{"formula": "Ca2CuF8Sr", "sg": "P-1, #2", "xc": "r2SCAN+U", "calculated smallest valence-to-conduction band separation at the same k-point [eV]": 3.64}